Calculated properties

MACE-MPA-0 (machine-learned potential) predicts that MnFe5PtNi (Amm2, no. 38) has a shear modulus (VRH average) of 51.22 GPa, a Hill Young's modulus EH of 139.7 GPa, a Poisson's ratio (Voigt–Reuss–Hill average) of 0.364, a vL (polycrystal) of 4.964 km/s, a transverse sound velocity vt of the polycrystalline aggregate of 2.298 km/s and a Debye temperature ΘD from the average sound velocity of 331.3 K.

MACE-MPA-0 (machine-learned potential) gives Co2WSi3 (P-4m2) a shear modulus (VRH average) of 75.75 GPa, a Hill Young's modulus EH of 201.3 GPa, an elastic modulus C11 of 295.3 GPa, an elastic modulus C12 of 108.9 GPa, an elastic modulus C13 of 164.7 GPa and an elastic modulus C33 of 313.6 GPa.

PET-OMAD-S (machine-learned potential) gives In3Al3As4P2 (Cm, no. 8) a shear modulus (VRH average) of 30.42 GPa, a Hill Young's modulus EH of 78.84 GPa, a Poisson's ratio (Voigt–Reuss–Hill average) of 0.296, an empirical Vickers hardness estimate of 4.594 GPa, a vL (polycrystal) of 4.858 km/s and a transverse sound velocity vt of the polycrystalline aggregate of 2.616 km/s.

PET-OMat-S (machine-learned potential) predicts that Ti4Mn3Fe (P4/mmm, no. 123) has a shear modulus (VRH average) of 62.13 GPa, a Hill Young's modulus EH of 165.1 GPa, an elastic modulus C11 of 284.8 GPa, an elastic modulus C12 of 100.8 GPa, an elastic modulus C13 of 98.81 GPa and an elastic modulus C33 of 282.6 GPa.